First-principles data

Formula; Symmetry; Case; Method; Remark; Result
hydroxylated monoclinic HfO2(-111), with 2.3 terminal OH and 2.3 bridging OH per nm²; -; "O atom (bonded to H and C; donating an H bond to O) of intact adsorbed EtCOOH, coverage 0.76 per nm²"; r2SCAN on r2SCAN+rVV10 geometries; at best metastable, as a reacted form is lower; "O Bader charge (ground state) -1.23 e; net Bader charge of the core-ionized oxygen atom, core-hole charge included -0.71 e; screening electrons gained by the adsorbate with the core hole (Bader count, which overstates charge transfer) 0.18"
silanol-terminated SiO2 (α-cristobalite, (101) face) with 4.9 single ≡Si–OH sites per nm²; -; "surface O atom (bonded to Si, and to Si of the adsorbate; 0.3 Å below the adsorbate-free surface's top heavy atom) beside the adsorbed product of the step O-H* + SiH2(NHtBu)2 → O-SiH2(NHtBu)* + tBuNH2, adsorption density 0.61 nm⁻²"; r2SCAN on r2SCAN+rVV10 geometries; the product may have lower forms; "O Bader charge (ground state) -1.64 e; net Bader charge of the core-ionized oxygen atom, core-hole charge included -0.91 e"
clean α-Al2O3(0001) surface; -; "surface O atom (bonded to 3 Al, and to Al of the adsorbate; 0.2 Å below the adsorbate-free surface's top heavy atom; one of 3 alike) beside intact adsorbed AlMe3, adsorption density 0.73 nm⁻²"; r2SCAN on r2SCAN+rVV10 geometries; at best metastable, as a reacted form is lower; "O Bader charge (ground state) -1.69 e; net Bader charge of the core-ionized oxygen atom, core-hole charge included -0.98 e"
β-Ga2O3; C2/m; C on O's site next to a vacancy of O, charge 0, on the Ga site with 4 O at 1.84 to 1.87 Å, the O site with 3 Ga at 1.84 to 1.94 Å and the O site with 4 Ga at 1.87 to 2.07 Å, atom: O with 4 Ga at 1.82 to 2.23 Å, 2.7 Å from the defect; DFT-r2SCAN; -; "net Bader charge on O in the ground state -1.32 e; shift in the QTAIM atomic charge of O from its value in the defect-free crystal -0.01 e"